Calculations on the gas-phase formation of RhH(CO)2 and GeH3Cl from RhCl(CO)2 and GeH4 via ligand exchange with PBE0-D3(BJ)//ωB97X-D3(BJ) (remark: not checked against measurements) yield a molar reaction enthalpy ΔrH at T = 298 K of 20.0 kJ/mol.
With PBE0-D3(BJ)//ωB97X-D3(BJ), we obtain for the gas-phase abstraction MoH2(EtCp)2 + OH → MoH2(cyclo[C(CHCH3)CHCHCHCH])(EtCp) + H2O (remark: the same calculation in ωB97M-V missed its lab check on transition metals' reaction enthalpies) a molar reaction enthalpy ΔrH at T = 298 K of -122.3 kJ/mol.
Calculations on the gas-phase protolysis Ni(Me-amd)2 + HI → Ni(Me-amd)I + HMe-amd (HMe-amd: N,N'-dimethylacetamidine, Me-amd: N,N'-dimethylacetamidinate) with ωB97M-V//ωB97X-D3(BJ) (remark: this method missed its lab check on transition metals' reaction enthalpies) yield a molar reaction enthalpy ΔrH at T = 298 K of -45.5 kJ/mol, a reaction free energy ΔG at 100 °C and 1 bar of -70.9 kJ/mol, a reaction free energy ΔG at 200 °C and 1 bar of -78.6 kJ/mol, a reaction free energy ΔG at 300 °C and 1 bar of -86.5 kJ/mol and a reaction free energy ΔG at 400 °C and 1 bar of -94.4 kJ/mol.
Calculations on the gas-phase abstraction Mo((CH3)3CN)2Cl2 + SiCl3 → Mo((CH3)3CN)2Cl + SiCl4 with ωB97M-V//ωB97X-D3(BJ) (remark: this method missed its lab check on transition metals' reaction enthalpies) yield a molar reaction enthalpy ΔrH at T = 298 K of -63.6 kJ/mol, a reaction free energy ΔG at 100 °C and 1 bar of -61.7 kJ/mol, a reaction free energy ΔG at 200 °C and 1 bar of -61.4 kJ/mol, a reaction free energy ΔG at 300 °C and 1 bar of -61.2 kJ/mol and a reaction free energy ΔG at 400 °C and 1 bar of -60.9 kJ/mol.
Calculations on the gas-phase insertion reaction of SiH2 with IrH(PF3)4 giving Ir(SiH3)(PF3)4 with r2SCAN-D4//ωB97X-D3(BJ) (remark: the same calculation in ωB97M-V missed its lab check on transition metals' reaction enthalpies) yield a molar reaction enthalpy ΔrH at T = 298 K of -282.9 kJ/mol.
With ωB97M-V//ωB97X-D3(BJ), we obtain for the gas-phase protolysis AlCl3 + PH3 → Al(PH2)Cl2 + HCl a molar reaction enthalpy ΔrH at T = 298 K of 101.2 kJ/mol, a reaction free energy ΔG at 100 °C and 1 bar of 96.5 kJ/mol, a reaction free energy ΔG at 200 °C and 1 bar of 95.1 kJ/mol, a reaction free energy ΔG at 300 °C and 1 bar of 93.6 kJ/mol and a reaction free energy ΔG at 400 °C and 1 bar of 91.9 kJ/mol.
Calculations on the gas-phase protolysis AlF3 + PH3 → Al(PH2)F2 + HF with ωB97M-V//ωB97X-D3(BJ) yield a molar reaction enthalpy ΔrH at T = 298 K of 123.3 kJ/mol, a reaction free energy ΔG at 100 °C and 1 bar of 118.8 kJ/mol, a reaction free energy ΔG at 200 °C and 1 bar of 117.4 kJ/mol, a reaction free energy ΔG at 300 °C and 1 bar of 115.7 kJ/mol and a reaction free energy ΔG at 400 °C and 1 bar of 113.9 kJ/mol.
With PW6B95-D3(BJ)//ωB97X-D3(BJ), we obtain for the gas-phase abstraction Pt(MeCp)(CH3)3 + CF3 → Pt(cyclo[C(CH2)CHCHCHCH])(CH3)3 + CHF3 (remark: the same calculation in ωB97M-V missed its lab check on transition metals' reaction enthalpies) a molar reaction enthalpy ΔrH at T = 298 K of -58.5 kJ/mol.